DFT results

Compound  Symmetry  Case  Theory  Remark  Result
Tl2CrF6  P-3m1  -  TM  doubtful: the cell isn't fully relaxed  V/N 15 Å^3/atom
cubic ZrMn2  #227  -  MACE-MPA-0 (machine-learned potential)  -  V/N 15 Å^3/atom
cubic Li9NS3  #221  -  r2SCAN meta-GGA  -  onset of the high-absorption region (α ≥ 10/μm) 4.589 eV; reflectance R at λ = 589 nm 13.40 %; index of refraction at 589 nm 2.155; k (589 nm) 0.000; index of refraction at 193 nm 2.877; k (193 nm) 1.595
OsCl4  Cmmm  +1% biaxial strain in the (001) plane  HSE06+D3  -  computed E_gap 2.1 eV
rhombohedral Ta5W3  #155  +1% uniaxial strain parallel to [0001]  vdW-DF-C09  -  computed E_gap 0.0 eV
pyrite-type GeN2  Pa-3  -1% biaxial strain in the (001) plane  HSE06 hybrid DFT  -  computed lowest direct bandgap 4.582 eV
orthorhombic La2InTe  #63  -  r2SCAN meta-GGA  -  unit-cell parameter a 4.744 Å; unit cell dimension b 25.09 Å; lattice parameter c 4.544 Å; mass density 6.389 g/cm^3; ⟨dNN⟩ 3.170 Å; minimum nearest-neighbour distance for In 3.033 Å
orthorhombic Fe4Co3PdB4  #38  -  PBEsol+DMFT  -  largest persistent d-electron local moment in the paramagnet 1.045 μ_B; maximum instantaneous local moment of a d shell 2.002 μ_B; m*/m_band 2.079